* LiMg3PtAg3 in R-3m, no. 166: r²SCAN+rVV10 shear modulus G 25 GPa, tensile modulus 68 GPa
* BeP2 (beryllium diphosphide) in I4_1/a, no. 88: r²SCAN shear modulus G 78 GPa, tensile modulus 183 GPa
* LiPtAl2 in Fm-3m, no. 225: PBEsol shear modulus G 66 GPa, tensile modulus 170 GPa
* MgPTe3 in R-3: r²SCAN shear modulus G 12 GPa, tensile modulus 29 GPa
* Fe2Ga3N5 in Cmc2_1, no. 36: r²SCAN shear modulus G 88 GPa, tensile modulus 228 GPa
* TiTa3Re2C in Fd-3m, no. 227: r²SCAN shear modulus G 143 GPa, tensile modulus 367 GPa
* ScHfC2 in R-3m, no. 166: PBEsol shear modulus G 130 GPa, tensile modulus 321 GPa
* ordered PtSe0.25S0.75 in P2, no. 3: r²SCAN shear modulus G 51 GPa, tensile modulus 137 GPa
* YCuZnAs2 in P3m1, no. 156: r²SCAN shear modulus G 36 GPa, tensile modulus 94 GPa
* CrMoF6 in R-3, no. 148: r²SCAN+U shear modulus G 31 GPa, tensile modulus 70 GPa
* MgZn4InAlO8 in R3m, no. 160: r²SCAN shear modulus G 54 GPa, tensile modulus 146 GPa
* LuSbPo3 in Pnma, no. 62: r²SCAN+rVV10 shear modulus G 12 GPa, tensile modulus 30 GPa
* Ba3ZnSb2O9 in P-3m1, no. 164: r²SCAN shear modulus G 77.3 GPa, tensile modulus 196 GPa
* SrGaC3 in P6/mmm, no. 191: r²SCAN shear modulus G 66 GPa, tensile modulus 165 GPa
* Sc2SCl2 in P-3m1, no. 164: r²SCAN shear modulus G 12 GPa, tensile modulus 32 GPa
* TbPdSn in Pnma: r²SCAN shear modulus G 41 GPa, tensile modulus 108 GPa
* FeCoNi2 in P4/mmm, no. 123: r²SCAN shear modulus G 88 GPa, tensile modulus 230 GPa
* PbTe2 in Pa-3: r²SCAN+rVV10 shear modulus G 6 GPa, tensile modulus 18 GPa
* Ba3Lu4O9 in R32: r²SCAN shear modulus G 58 GPa, tensile modulus 150 GPa
* Ba3LaLu2ScO9 in R3: r²SCAN shear modulus G 53 GPa, tensile modulus 136 GPa
* Rb3Cu5Se5 in Imm2, no. 44: r²SCAN+rVV10 shear modulus G 13 GPa, tensile modulus 34 GPa
* Rh6VO4(PO4)5 in Amm2, no. 38: r²SCAN shear modulus G 76 GPa, tensile modulus 192 GPa
* Zn10Ni3O16 in C2/m, no. 12: r²SCAN+U shear modulus G 64 GPa, tensile modulus 168 GPa
* KTl5O3 in P31m, no. 157: r²SCAN shear modulus G 11 GPa, tensile modulus 27 GPa
* YBiTe in P3m1, no. 156: r²SCAN+rVV10 shear modulus G 19 GPa, tensile modulus 47 GPa
* SiC3 in F-43m, no. 216: r²SCAN shear modulus G 43 GPa, tensile modulus 118 GPa
* BiRhTe in P2_13, no. 198: r²SCAN+rVV10 shear modulus G 61 GPa, tensile modulus 155 GPa
* LaY3Rh3PtSbTe3 in R3m, no. 160: r²SCAN+rVV10 shear modulus G 46 GPa, tensile modulus 120 GPa
* CuGaSiP2S in P3_1, no. 144: r²SCAN+rVV10 shear modulus G 55 GPa, tensile modulus 138 GPa
* Na5Ge2Se5 in P-1: r²SCAN+rVV10 shear modulus G 15 GPa, tensile modulus 37 GPa
* TaBeB in P6_3/mmc, no. 194: r²SCAN shear modulus G 240 GPa, tensile modulus 547 GPa
* Sr2LaAlGe2O9 in C2/c: r²SCAN shear modulus G 43 GPa, tensile modulus 108 GPa